Simulation summary

Ba₂Pt(112̄0) (R3̄m), 13.5 Å film
functional: r²SCAN+SOC
workfunction: 2.26 eV

Cu₇Nb₆(101̄1) (R3̄m), 8.4 Å film
functional: HISS
workfunction: 3.79 eV

Sc3Cu2Al (P4/mmm), neutral Al-on-Cu antisite, 24-atom cell, from the pure elements
functional: PET-MAD-S 1.6 (machine-learned potential)
formation energy E_f: -0.31 eV

Cl₂FRb(110) (P4/mmm), 14.0 Å film
functional: WC
ionization potential (IP): 5.84 eV

BaP₃ (C2/m)
functional: DFT (r2SCAN)
cell volume per atom: 24.9 A^3/atom

Ge₁₃Sn (Imm2), neutral interstitial Ge (Geᵢ), 28-atom cell
functional: optB88-vdW
electronic density of states near the Fermi level (within about 0.4 eV): 0.251 states/eV per atom

N₃ScY₂(010) (Immm), 9.5 Å film
functional: HISS
remark: doubtful: it includes the strain energy of another functional's geometry
specific surface energy: 1.14 J/m2

B₂Ba₂ClO₆Y (P2₁/m), neutral B monovacancy (V_B) (site 1 of 2), 48-atom cell
functional: hybrid DFT (HSE06)
calculated largest energy gap near the Fermi level: 3.150 eV
calculated ε(lowest unoccupied) − ε(highest occupied): 1.788 eV
total spin magnetic moment of the cell: 1 μB
maximum spin magnetic moment on a single atom: 0.401 μB

Ta5Au (Cmmm), (100) surface, 3.4 Å film
functional: HISS
remark: doubtful: it includes the strain energy of another functional's geometry
specific surface energy: 2.80 J/m2

I₃InMn(110) (C2/m), 8.5 Å film
functional: BEEF-vdW
remark: not the ground state
ionization potential (IP): 5.96 eV

C₂InSeZr₄ (P6̄m2), neutral Zr monovacancy (V_Zr) (site 1 of 2), 32-atom cell, from the pure elements
functional: r²SCAN+SOC
formation energy E_f: 4.54 eV

Br₃CsIn(101̄0) (R3̄), 4.7 Å film
functional: hybrid DFT (HSE06)
CBM depth below vacuum: 3.12 eV

1T-TaTe₂ (P3̄m1)
functional: DFT (LDA)
electronic density of states near the Fermi level (within about 0.2 eV): 0.612 states/eV per atom
Fermi velocity averaged over the Fermi surface: 4.995 10⁵ m/s

BCIn₂Ni₂Rh₄ (I4/mmm)
functional: LAK
remark: doubtful: it includes the strain energy of another functional's geometry
mixing energy relative to Rh₂NiInB and Rh₂NiInC in the P4/mmm structure: -3.209 meV per atom

B₄Cr₃Mo (Cm)
functional: PET-OMat-S (machine-learned potential)
speed of sound (shear waves, polycrystal): 5.182 km s⁻¹
Debye characteristic temperature from elastic data: 823.0 K

InNa₂Se₄Y (P2/m)
functional: PET-OMat-S (machine-learned potential)
cell volume per atom: 25.6 A^3/atom

ordered BeHg₀.₅Zn₀.₅Te₂(112̄0) (P3m1), 8.3 Å film
functional: hybrid DFT (HSE06)
average nearest-neighbor distance ⟨d_NN⟩: 2.497 angstrom
film thickness measured between the outermost atomic centers: 7.581 angstrom
min. internuclear distance: 2.346 angstrom

hcp Al
functional: LAK
electronic density of states near the Fermi level (within about 0.4 eV): 0.374 states/eV per atom

CuIn₅ (I4/mcm), Au dopant on a Cu site (Au_Cu), 1 in 4
functional: DFT (PBEsol)
energy of substitution: -0.64 eV

AlInScTe₄ (Imma)
functional: DFT (r2SCAN)
average bond length from Al to its 4 closest atoms: 2.661 angstrom

CaMgGe (P31m), neutral Ge vacancy (next to 3 Ca and 6 Mg), 27-atom cell
functional: r²SCAN+rVV10
remark: doubtful: the moment doesn't fit the electron count, so bands are partly filled on this k-mesh
calculated ε(lowest unoccupied) − ε(highest occupied): 0.000 eV

Ag3Te (P63/mmc), (11-20) surface, 9.2 Å film
functional: hybrid DFT (HSE06)
calculated energy gap: 0.00 eV

SrPt2Si (P6222)
functional: hybrid DFT (HSE06)
remark: doubtful: it includes the strain energy of another functional's geometry
formation enthalpy: -1.08 eV/atom

beta2-F₆Na₂Th
functional: hybrid DFT (HSE06)
formation enthalpy: -3.70 eV/atom